With transition-state theory on r²SCAN+rVV10, we obtain for the reaction O-H* + HfCp(NMe2)3 → O-Hf(C5H5)(NMe2)2* + HNMe2 (HfCp(NMe2)3 = (cyclopentadienyl)tris(dimethylamido)hafnium) at a full inhibitor layer of bis(dimethylamino)dimethylsilane (bound by SiMe2(NMe2)2 + H* → SiC4H12N* + C2H7N; 2.1 per nm²) on amorphous SiO2 film surface with an areal OH density of 4.1/nm² (1.45 nm² periodic slab, gas held at 10 Pa) (remark: not checked against measurements; an unconfirmed saddle; includes a rearrangement of the surface; one patch of a glass that a learned potential made; the slab has a lower form; with estimated vibrations) a log10 of the net rate per site in s⁻¹ at 150 °C, for this reaction in the absence of competing ones of -4.8, a log10 of the net rate per site in s⁻¹ at 250 °C, for this reaction in the absence of competing ones of -4.9 and a log10 of the net rate per site in s⁻¹ at 350 °C, for this reaction in the absence of competing ones of -5.0. Calculations on the reaction H2 → H* + H* on clean (0001) surface of cobalt (0.84 nm² periodic slab, gas held at 10 Pa) with transition-state theory on r²SCAN+rVV10 (remark: this method missed its lab check on barriers; assumes that the H is carried off) yield a log10 of the net rate per site in s⁻¹ at 150 °C, for this reaction in the absence of competing ones of 5.3, a log10 of the net rate per site in s⁻¹ at 250 °C, for this reaction in the absence of competing ones of 5.2, a log10 of the net rate per site in s⁻¹ at 350 °C, for this reaction in the absence of competing ones of 5.2 and a log10 of the net rate per site in s⁻¹ at 450 °C, for this reaction in the absence of competing ones of 5.1.